First-principles data

compound & space group & system & functional & result \\
\hline
MnNi3O4 & R-3m, no. 166 & - & PBEsol, harmonic & lowest optical phonon at Γ (negative if imaginary) by PBEsol 111 cm⁻¹; highest phonon at Γ without the LO shift by PBEsol 429 cm⁻¹; lowest phonon among the waves that double the cell (negative if imaginary) by PBEsol 56 cm⁻¹; most imaginary phonon (negative, or 0 if there is none) by PBEsol 0 cm⁻¹; top of the phonon spectrum by PBEsol 434 cm⁻¹; mean phonon frequency by PBEsol 266 cm⁻¹ \\
BePtMg2 & P63/mmc, no. 194 & element: Pt, at: M & PBEsol, harmonic & lowest optical phonon at Γ (negative if imaginary) by PBEsol 73 cm⁻¹; highest phonon at Γ without the LO shift by PBEsol 446 cm⁻¹; lowest phonon among the waves that double the cell (negative if imaginary) by PBEsol -32 cm⁻¹; most imaginary phonon (negative, or 0 if there is none) by PBEsol -32 cm⁻¹; top of the phonon spectrum by PBEsol 457 cm⁻¹; lowest phonon at M (negative if imaginary) by PBEsol -32 cm⁻¹ \\
CsAc2CuS4 & Cmcm & element: Cu & PBEsol, harmonic & lowest optical phonon at Γ (negative if imaginary) by PBEsol 35 cm⁻¹; highest phonon at Γ without the LO shift by PBEsol 319 cm⁻¹; lowest phonon among the waves that double the cell (negative if imaginary) by PBEsol 21 cm⁻¹; most imaginary phonon (negative, or 0 if there is none) by PBEsol 0 cm⁻¹; top of the phonon spectrum by PBEsol 327 cm⁻¹; mean phonon frequency by PBEsol 145 cm⁻¹ \\
Pd2BaSb2 & I4/mmm, no. 139 & - & PBEsol, harmonic & lowest optical phonon at Γ (negative if imaginary) by PBEsol -42 cm⁻¹; highest phonon at Γ without the LO shift by PBEsol 172 cm⁻¹; lowest phonon among the waves that double the cell (negative if imaginary) by PBEsol -38 cm⁻¹; most imaginary phonon (negative, or 0 if there is none) by PBEsol -42 cm⁻¹; top of the phonon spectrum by PBEsol 172 cm⁻¹ \\
CuBi2CsS4 & Cmcm, no. 63 & element: Cu & PBEsol, harmonic & lowest optical phonon at Γ (negative if imaginary) by PBEsol 16 cm⁻¹; highest phonon at Γ without the LO shift by PBEsol 309 cm⁻¹; lowest phonon among the waves that double the cell (negative if imaginary) by PBEsol 17 cm⁻¹; most imaginary phonon (negative, or 0 if there is none) by PBEsol 0 cm⁻¹; top of the phonon spectrum by PBEsol 315 cm⁻¹; mean phonon frequency by PBEsol 135 cm⁻¹ \\
MgLiSCl & P4/nmm, no. 129 & - & PBEsol, harmonic & lowest optical phonon at Γ (negative if imaginary) by PBEsol 100 cm⁻¹; highest phonon at Γ without the LO shift by PBEsol 339 cm⁻¹; lowest phonon among the waves that double the cell (negative if imaginary) by PBEsol 49 cm⁻¹; most imaginary phonon (negative, or 0 if there is none) by PBEsol 0 cm⁻¹; top of the phonon spectrum by PBEsol 407 cm⁻¹; mean phonon frequency by PBEsol 211 cm⁻¹ \\
BeLi6Si2 & P-6m2, no. 187 & - & PBEsol, harmonic & lowest optical phonon at Γ (negative if imaginary) by PBEsol -58 cm⁻¹; highest phonon at Γ without the LO shift by PBEsol 490 cm⁻¹; lowest phonon among the waves that double the cell (negative if imaginary) by PBEsol 84 cm⁻¹; most imaginary phonon (negative, or 0 if there is none) by PBEsol -58 cm⁻¹; top of the phonon spectrum by PBEsol 530 cm⁻¹ \\
Al5NiSc & P4/mmm, no. 123 & - & PBEsol, harmonic & lowest optical phonon at Γ (negative if imaginary) by PBEsol 176 cm⁻¹; highest phonon at Γ without the LO shift by PBEsol 369 cm⁻¹; lowest phonon among the waves that double the cell (negative if imaginary) by PBEsol 101 cm⁻¹; most imaginary phonon (negative, or 0 if there is none) by PBEsol 0 cm⁻¹; top of the phonon spectrum by PBEsol 387 cm⁻¹; mean phonon frequency by PBEsol 247 cm⁻¹ \\
Al2NiZr6 & P-62m, no. 189 & - & PBEsol, harmonic & lowest optical phonon at Γ (negative if imaginary) by PBEsol 110 cm⁻¹; highest phonon at Γ without the LO shift by PBEsol 318 cm⁻¹; lowest phonon among the waves that double the cell (negative if imaginary) by PBEsol 18 cm⁻¹; most imaginary phonon (negative, or 0 if there is none) by PBEsol 0 cm⁻¹; top of the phonon spectrum by PBEsol 318 cm⁻¹; mean phonon frequency by PBEsol 166 cm⁻¹ \\
cubic TaNaO3 & Pm-3m, no. 221 & - & PBEsol, harmonic & lowest optical phonon at Γ (negative if imaginary) by PBEsol -59 cm⁻¹; highest phonon at Γ without the LO shift by PBEsol 580 cm⁻¹; lowest phonon among the waves that double the cell (negative if imaginary) by PBEsol -120 cm⁻¹; most imaginary phonon (negative, or 0 if there is none) by PBEsol -120 cm⁻¹; top of the phonon spectrum by PBEsol 968 cm⁻¹; frequency of the octahedra's tilt (negative if imaginary) by PBEsol -120 cm⁻¹ \\
AcF3 & Pmmn, no. 59 & - & PBEsol, harmonic & lowest optical phonon at Γ (negative if imaginary) by PBEsol 93 cm⁻¹; highest phonon at Γ without the LO shift by PBEsol 406 cm⁻¹; lowest phonon among the waves that double the cell (negative if imaginary) by PBEsol -84 cm⁻¹; most imaginary phonon (negative, or 0 if there is none) by PBEsol -84 cm⁻¹; top of the phonon spectrum by PBEsol 445 cm⁻¹ \\
AlLuCO & P3m1, no. 156 & element: Al & PBEsol, harmonic & lowest optical phonon at Γ (negative if imaginary) by PBEsol 189 cm⁻¹; highest phonon at Γ without the LO shift by PBEsol 660 cm⁻¹; lowest phonon among the waves that double the cell (negative if imaginary) by PBEsol 69 cm⁻¹; most imaginary phonon (negative, or 0 if there is none) by PBEsol 0 cm⁻¹; top of the phonon spectrum by PBEsol 786 cm⁻¹; mean phonon frequency by PBEsol 371 cm⁻¹ \\